Simulation summary

Formula & System & Method & Remark & Q − Q$_{self}$ for the vacancy hop, with Ru as the self-diffusing atom (barrier difference less binding) [eV] \\
\hline
Be_Ru substitutional defect in amorphous Ru$_{72}$B$_{28}$ & site average & DFT-r2SCAN & this method missed its lab check; a learned potential made the glass; sites were chosen for an easy hop of the host's atom & -0.11 \\
In on Ru's site in amorphous Ru80P20 & mean over sites & RPBE on r2SCAN geometries & the same calculation in r2SCAN missed its lab check; a learned potential made the glass; some hops end in hardly any well; only 2 sites gave a value; sites were chosen for an easy hop of the host's atom & -1.00 \\